Calculated properties

Within r²SCAN+U, the rhombohedral lanthanum cobalt manganite(11-20) surface (outermost layer O, subsurface O and O) is found to have a computed surface band gap of 1.10 eV.
the rhombohedral Cl18 Nb6 Rb2 V1(11-20) surface [R-3] (outermost layer half a layer of Cl, subsurface 2 Cl, Cl, Nb, half a layer of Cl and NbCl) was studied in r²SCAN+U, where its computed surface band gap equals 1.00 eV.
the monoclinic Cu5 O10 V2(10-2) surface [P21/c] (outermost layer 0.5 O (out of 2 O), subsurface Cu (out of Cu2O), half a layer of O, Cu, O, half a layer of O, CuO (out of Cu2O), 1.5 O (out of 2 O) and VO) was studied in r²SCAN, where its computed surface band gap equals 0.21 eV.
Within r²SCAN+U, the monoclinic Fe4 O9 P2(100) surface [P21/c] (outermost layer Fe, subsurface O, O, FeO2, FeO2P, P, O and FeO) is found to have a computed surface band gap of 2.05 eV.